r2SCAN meta-GGA gives YSc2Fe (P4/mmm) a site moments (Y) of -0.10 μB, a site moments (Sc) of -0.36 μB and a site moments (Fe) of 2.26 μB.

r2SCAN meta-GGA predicts that rhombohedral NaCu(CO₃)₂ (R3̄) has a site moments (Cu) of 1.01 μB and a site moments (O) of 0.12 μB.

r2SCAN meta-GGA predicts that monoclinic FePd₈Ga₂ (C2/m) has a site moments (Fe) of 3.51 μB.

r2SCAN+rVV10 gives monoclinic InPuCl₄ (C2/c) a site moments (Pu) of 4.69 μB.

r2SCAN+rVV10 predicts that rhombohedral KLi₂NpI₆ (R3) has a site moments (Np) of 3.85 μB.

r2SCAN meta-GGA predicts that tetragonal Ti₆FeRh (I4/mmm) has a site moments (Fe) of -1.66 μB and a site moments (Rh) of -0.21 μB.

r2SCAN+rVV10 predicts that Cu(BF4)2 (C2/m) has a site moments (Cu) of 0.77 μB.

r2SCAN+U predicts that cubic Li₄SrCu₃F₁₂ (Im3̄) has a site moments (Cu) of 0.79 μB and a site moments (F) of 0.05 μB.

r2SCAN meta-GGA gives K2MgNpO6 (Fm-3m) a site moments (Np) of -0.06 μB and a site moments (O) of 0.17 μB.

r2SCAN meta-GGA predicts that monoclinic Zr₂V₄Zn₃C₃ (C2/c) has a site moments (Zr) of 0.08 μB.

r2SCAN+rVV10 predicts that monoclinic Li₃CeY₂Te₆ (C2/m) has a site moments (Ce) of 1.04 μB.

r2SCAN meta-GGA predicts that trigonal RbKPuF₆ (P3̄1c) has a site moments (Pu) of 3.51 μB.

r2SCAN meta-GGA gives MnNi9Sb2 (P4/mmm) a site moments (Mn) of 3.66 μB.

r2SCAN+rVV10 gives rhombohedral In₂GaPuBr₆ (R3) a site moments (Pu) of 4.80 μB.

r2SCAN+U predicts that Ba2PtPuO6 (C2/m) has a site moments (Pt) of -0.37 μB and a site moments (Pu) of 2.63 μB.

r2SCAN+rVV10 predicts that K2NaAs2 (C2/c) has a site moments (As) of 0.17 μB.

r2SCAN meta-GGA predicts that tetragonal Hf₃Fe₂Ni (P4/mmm) has a site moments (Fe) of 1.33 μB and a site moments (Ni) of 0.27 μB.

r2SCAN meta-GGA predicts that tetragonal CoGa₂ (P4/mmm) has a site moments (Co) of 0.07 μB.

r2SCAN+rVV10 gives triclinic C₁₅H₁₁CuN₁₁ (P1̄) a site moments (Cu) of 0.62 μB.

r2SCAN meta-GGA gives monoclinic Co₃Rh₂Pt₂ (C2/m) a site moments (Rh) of 0.73 μB and a site moments (Pt) of 0.39 μB.

r2SCAN+U gives rhombohedral AcV₃(BO₃)₄ (R3) a site moments (V) of 1.52 μB.

r2SCAN+rVV10 gives triclinic C₂₀H₂₂CuO₄ (P1̄) a site moments (Cu) of 0.68 μB.

r2SCAN+rVV10 gives rhombohedral Mn₃TeS₈ (R3̄m) a site moments (Mn) of 3.12 μB.

r2SCAN+U predicts that orthorhombic CeFeO₃ (Pnma) has a site moments (Ce) of 0.94 μB.